First-principles data

| formula | symmetry | system | theory | lowest optical phonon at the zone centre (negative if imaginary) [cm⁻¹] |
|---|---|---|---|---|
| Co4MoAl | F-43m, cubic | - | PET-OMat-S (machine-learned potential) | -92.04 |
| WS2 | - | nanosheet, uniaxially strained by +1.5% along a shortest lattice vector | MACE-MPA-0 (machine-learned potential) | 259.0 |